Simulation summary

Compound  Symmetry  System  Functional  Remark  Result
Co8Ti3LiSi4  Pm-3m, #221  -  OFR2  doubtful  N(E) within ~0.4 eV of EF 0.347 states/eV per atom
Al7Cr  Fm-3m, #225  neutral Cr(Al) (next to 12 Al), 32-atom host supercell  HSE06  -  N(E) within ~0.4 eV of EF 0.340 states/eV per atom; spin polarization near the Fermi level 8.78 %; largest atomic spin magnetic moment 3.662 Bohr magnetons